Computed values

* otherwise hydrogen-terminated diamond(111), reaction SiH2(g) → SiH2* (addition to dangling bonds; the Si atom bridges the two sites) at two neighbouring top atoms (bare C and bare C), slab model with a 0.88 nm² lateral cell: ωB97M-V//r2SCAN+rVV10 (remark: not checked against measurements; a structure isn't fully relaxed; its electronic state is in doubt) reaction energy (from the separated reactants to the product) -4.45 eV
* reaction Ni(CH2CHCH2)(Cp)* → Ni(CH2CHCH2)* + (Cp)* on Al/Ni-terminated NiAl(110) precovered with 12.8 Al per nm², slab area 0.94 × 10⁻¹⁴ cm² per cell: RPBE//rev-vdW-DF2 (remark: this method puts whole depositions too far uphill; the surface itself rearranges) reaction energy (each species adsorbed separately) -1.66 eV
* Ge(111), with one H on each top Ge atom, etch step (*Ge)SiHF2 → *GeH + SiF2(g) (SiF2 leaving), 1.25 nm² cell: HSE06-D3(BJ)//r2SCAN+rVV10 with a ωB97M-V cluster correction (remark: r2SCAN+rVV10 missed its lab check on desorption) reaction energy (to the separated products) 1.69 eV
* reaction of adsorbed Pt(acac) with adsorbed O to give adsorbed Pt(CH3C(O)CHC(CH2)O) and adsorbed OH on Pt(111), acac: acetylacetonate: RPBE//rev-vdW-DF2 (remark: this method puts whole depositions too far uphill) reaction energy (each species adsorbed separately) 0.66 eV
* reaction NiH(tmeda)Cl* → Ni(tmeda)Cl* + H* on Al-terminated Ni2Al3(10-11), tmeda: tetramethylethylenediamine: rev-vdW-DF2 (remark: this method puts whole depositions too far uphill) reaction energy (each species adsorbed separately) -0.02 eV
* the reaction SiH2Cl2* → SiHCl2* + H* on Ru/Si-terminated CsCl-type RuSi(110) precovered with 7.2 Cl per nm², 0.97 nm² cell: RPBE//rev-vdW-DF2 (remark: not checked against measurements; the layer rearranges into a higher form than its reference, and a lower one may exist; an adsorbed state may be short-lived) reaction energy (each species adsorbed separately) 0.06 eV
* otherwise clean α phase of the c(4×4) reconstruction of GaAs(001), reaction C(CH3)3* → H* + CH2C(CH3)2(g) (β-hydride elimination; the group's β H atom goes to a surface Ga atom that is two bonds from its site) at the two atoms of one dimer (Ga-C(CH3)3 and bare As), dimer at the centre of its block, simulation cell of 1.28 nm²: HSE06-D3(BJ)//r2SCAN+rVV10 (remark: not checked against measurements; its electronic state is in doubt) reaction energy (to the separated products) 1.72 eV, reaction energy (to the adsorbed products, before desorption) 0.59 eV
* Ta(110) with 3.3 F per nm² on its terrace, etch step *TaF + *F → TaF2(g) (the Ta is an adatom, and takes F from the terrace), 1.23 nm² cell: rev-vdW-DF2//r2SCAN+rVV10 (remark: not checked against measurements; its electronic state is in doubt; the open-shell product is less sure) reaction energy (to the separated products) 4.62 eV
* the reaction ZrCp2Cl2* + Si* → ZrCp2Cl* + SiCl* on Si-terminated ZrSi2(021) (axes c < a < b): optB88-vdW//rev-vdW-DF2 (remark: this method puts whole depositions too far uphill) reaction energy (each species adsorbed separately) 0.16 eV
* reaction CNH* → NH* + C* on Al-terminated D023-ZrAl3(110): r2SCAN+rVV10//rev-vdW-DF2 (remark: not checked against measurements) reaction energy (each species adsorbed separately) -1.21 eV
* amorphous SiOₓ with x = 1.5 (modelled as Si44O66), reaction Si-O + NH3 → Si-NH2 + H-O of one molecule with one Si-O bond, at one 1.63 Å bond picked for a low product, with the attacked Si bonded to 4 O, and the leaving O to 2 Si at an angle of 153° to the bond: r2SCAN+rVV10 (remark: this method missed its lab check on reaction energies; the glass is a bond-switching model) reaction energy (from the free gas and the empty glass, negative if favourable) -0.04 eV
* fluorinated monoclinic ZrO2(001), with 7.5 bridging F per nm², etch step HF(g) → F (on 1 Zr) + H (on 1 O) (HF splitting its H-F bond, starting over Zr and O), 1.07 nm² cell: HSE06-D3(BJ)//r2SCAN+rVV10 (remark: not checked against measurements) reaction energy (from the separated reactants to the product) -1.41 eV
* OH/H-terminated Si(100)-(2×1) (one of each per dimer, all OH on the same side of the dimer row), reaction O-H* + O-AlMe(OiPr)* → (O)2Al(OiPr)* + CH4 (later ligand exchange; following O-H* + AlMe2(OiPr) → O-AlMe(OiPr)* + CH4; the grafted Al is bonded to one O and one OH of the surface), simulation box cross-sectional area: 1.18 nm2: rev-vdW-DF2//r2SCAN+rVV10 (remark: not checked against measurements) reaction energy (to the separated products) -0.35 eV, reaction energy (to the adsorbed products, before desorption) -0.47 eV, desorption energy of the gaseous product 0.12 eV
* hfac ligand transfer from SiH3OC(CF3)(CHC(CF3)(O))* to the Ir(111) surface to give SiH3*, hfac: hexafluoroacetylacetonate: optB88-vdW//rev-vdW-DF2 (remark: not checked against measurements) reaction energy (each species adsorbed separately) -1.71 eV
* breakup of the adsorbed acetylacetonate complex Al(N(CH3)2)(acac) into the adsorbates Al(acac) and N(CH3)2 on aluminum/ruthenium-terminated RuAl(110), acac: acetylacetonate: rev-vdW-DF2 (remark: this method puts whole depositions too far uphill) reaction energy (each species adsorbed separately) 0.57 eV
* reaction Al(N(CH3)2)* → Al* + N(CH3)2* on Al/Rh-terminated RhAl(110) precovered with 4.0 Cl per nm², slab area 1.01 × 10⁻¹⁴ cm² per cell: RPBE//rev-vdW-DF2 (remark: this method puts whole depositions too far uphill; the layer rearranges into a higher form than its reference, and a lower one may exist; an adsorbed state may be short-lived) reaction energy (each species adsorbed separately) 1.77 eV